Calculated properties

When zincblende Al0.67Sc0.33N containing substitutional Zn (2.08 at.%, cation basis) and O (2.08 at.%, anion basis) (0 GPa, Al31Sc16ZnN47O quasirandom supercell, single configuration) is calculated with r²SCAN (remark: the same calculation in HSE06 missed its lab check), the theoretical band gap (counting any defect levels) is 3.11 eV. When tetragonal (P42/nmc) HfO2 doped with La on 6.25% of the cation sites, with compensating vacancies on 1.56% and uncompensated vacancies on 1.56% of the O sites (0 GPa, Hf30La2O62 quasirandom supercell, single configuration) is calculated with HSE06 on r2SCAN+rVV10 geometries (remark: not checked against measurements; the tetragonal cell is distorted, and is tetragonal only on average), the theoretical band gap (counting any defect levels) is 2.40 eV. When monoclinic (P21/c) ZrO2 with Y on 3.12% and Gd on 3.12% of cation sites and compensating vacancies on 1.56% of O sites (0 GPa, Zr30YGdO63 quasirandom supercell, single configuration) is calculated with HSE06 on r2SCAN+rVV10 geometries (remark: not checked against measurements; 4f levels left out), the theoretical band gap (counting any defect levels) is 5.15 eV. When the perovskite compound PbTiO3 ((111) epitaxial film at a biaxial misfit strain of -2%, P1 phase) is calculated with DD-PBE0 on r2SCAN+rVV10 geometries (remark: not checked against measurements; functionals give different space groups; one mode may be slightly unstable), the theoretical band gap is 2.88 eV. We ran PBEsol on AlN, layered hexagonal, buckling suppressed by constraint, cation-site dopants Be (16.7%) and Zr (16.7%) (0 GPa, Al32Be8Zr8N48 quasirandom supercell, single configuration) (remark: the same calculation in HSE06 missed its lab check) and found that its theoretical band gap (counting any defect levels) is 0.55 eV. When layered hexagonal (held flat) ZnO with Co on 4.17% of the cation sites (stress-free, one quasi-random Zn46Co2O48 cell) is calculated with HSE06 on r2SCAN+rVV10 geometries (remark: this method missed its lab check), the theoretical band gap (counting any defect levels) is 2.15 eV. We ran HSE06 on r2SCAN+rVV10 geometries on Li/Al co-doped zinc-blende ZnO (16.7% Li and 16.7% Al, as fractions of cation sites) (0 GPa, Zn32Li8Al8O48 quasirandom supercell, single configuration) (remark: this method missed its lab check) and found that its theoretical band gap (counting any defect levels) is 3.01 eV. When polar orthorhombic (Pca21) Hf0.5Zr0.5O2 with La on 6.25% of the cation sites and P on 6.25% of the cation sites (stress-free, one quasi-random Hf14Zr14La2P2O64 cell, lowest unconstrained path found for polarization reversal in 32 formula units) is calculated with HSE06 on r2SCAN+rVV10 geometries (remark: the polar phase is strongly distorted; a more distorted form of the stress-free polar phase is lower), the theoretical band gap (at the transition state) is 5.30 eV. We ran r²SCAN on rock salt Al0.75Sc0.25N with Mg on 8.33% of the cation sites and Zr on 8.33% of the cation sites (stress-free, one quasi-random Al28Sc12Zr4Mg4N48 cell) (remark: the same calculation in HSE06 missed its lab check) and found that its theoretical band gap (counting any defect levels) is 1.53 eV. We ran HSE06 on r2SCAN+rVV10 geometries on wurtzite-type GaN with chromium substituted on 8.33% of the cation sites (unstressed, one Ga44Cr4N48 SQS, uniform polarity inversion across the flat-layer hexagonal state) and found that its theoretical band gap (at the transition state) is 2.48 eV. We ran PBEsol on zinc blende AlN with Ga on 4.17% of the cation sites and Gd on 4.17% of the cation sites (stress-free, one quasi-random Al44Ga2Gd2N48 cell) (remark: the same calculation in HSE06 missed its lab check; 4f levels left out) and found that its theoretical band gap (counting any defect levels) is 2.98 eV. When zinc blende GaN with Li on 12.5% of the cation sites and Zr on 25% of the cation sites (stress-free, one quasi-random Ga30Zr12Li6N48 cell) is calculated with PBEsol (remark: the same calculation in HSE06 missed its lab check), the theoretical band gap (counting any defect levels) is 0.95 eV. We ran HSE06 on r2SCAN+rVV10 geometries on Y/V co-doped orthorhombic Pbcn HfO2 with 6.25% Y and 6.25% V on the cation sites (0 GPa, Hf28Y2V2O64 quasirandom supercell, single configuration) (remark: not checked against measurements) and found that its theoretical band gap (counting any defect levels) is 3.67 eV. We ran HSE06 on r2SCAN+rVV10 geometries on the AbC BcA stacking configuration of the parallel MgCl2-on-PtS2 bilayer (sites labeled bottom to top, uppercase for anions and lowercase for cations, strained to the same lattice parameter) (remark: not checked against measurements) and found that its theoretical band gap is 2.63 eV. We ran DD-PBE0 on r2SCAN+rVV10 geometries on a SrTiO3–CaTiO3 perovskite superlattice with (110) orientation (1 and 3 cation planes in turn, stress-free, space group Pcc2) (remark: not checked against measurements) and found that its theoretical band gap is 3.90 eV. We ran LDA on perovskite CaTiO3:K,Nb with 1 K_Ca and 1 Nb_Ti per 8 formula units (single quasirandom supercell with P1 symmetry at zero stress) (remark: not checked against measurements) and found that its theoretical band gap is 2.30 eV. When ZrO2 (polar orthorhombic Pca2₁) doped with Tb on 6.25% of the cation sublattice and charge-balanced by vacancies on 1.56% of O sites (zero external stress, single Zr30Tb2O63 SQS cell, concerted ferroelectric switching by O migration across the cation layers via Pbcm) is calculated with HSE06 on r2SCAN+rVV10 geometries (remark: 4f levels left out), the theoretical band gap (at the transition state) is 4.63 eV. We ran HSE06 on r2SCAN+rVV10 geometries on yttrium- and fluorine-doped Hf0.5Zr0.5O2 in the nonpolar Pbcn o-phase (3.12% of cation sites and 1.56% of anion sites, respectively) (0 GPa, Zr16Hf15YO63F quasirandom supercell, single configuration) (remark: not checked against measurements) and found that its theoretical band gap (counting any defect levels) is 6.22 eV. We ran PBEsol on wurtzite AlN with Li on 12.5% of the cation sites and Ta on 12.5% of the cation sites (stress-free, one quasi-random Al36Li6Ta6N48 cell) (remark: the same calculation in HSE06 missed its lab check) and found that its theoretical band gap (counting any defect levels) is 0.22 eV. We ran HSE06 on r2SCAN+rVV10 geometries on Hf0.5Zr0.5O2 (polar orthorhombic Pca2₁) doped with Sr on 3.12% of the cation sublattice and charge-balanced by vacancies on 1.56% of O sites (-1% biaxially strained (111) film, disorder represented by a single Zr16Hf15SrO63 SQS, concerted polarization flip along the tetragonal pathway) and found that its theoretical band gap (at the transition state) is 5.30 eV. When ZrO2 (polar orthorhombic Pca2₁) doped with La on 6.25% of the cation sublattice and charge-balanced by vacancies on 1.56% of O sites (in-plane lattice fixed to the polar phase's (001) plane at -1% biaxial strain, most stable orientation of this phase, one Zr30La2O63 special quasirandom structure) is calculated with r2SCAN+rVV10 (remark: not checked against measurements), the theoretical band gap (counting any defect levels) is 3.88 eV. We ran r²SCAN on (Be, Zr)-codoped GaN in the rocksalt structure (8.33% and 8.33% of cation sites, respectively) (0 GPa, Ga40Be4Zr4N48 quasirandom supercell, single configuration) (remark: the same calculation in HSE06 missed its lab check) and found that its theoretical band gap (counting any defect levels) is 1.89 eV. We ran r2SCAN+rVV10 on single-layer CuInP2Se6 with the CuInP2S6 structure (ε_biaxial = -2%, optimized from a polar input structure, P along +z) (remark: not checked against measurements) and found that its theoretical band gap is 1.52 eV. When wurtzite ZnS with Cd on 33.3% of the cation sites (stress-free, one quasi-random Zn32Cd16S48 cell) is calculated with HSE06 (remark: this method missed its lab check), the theoretical band gap (counting any defect levels) is 2.83 eV.